Computed values

* NbMoS4 (space group Pmma), 2 GPa: r2SCAN+SOC (remark: doubtful) DOS near E_F (about ±0.4 eV) 0.435 states/eV per atom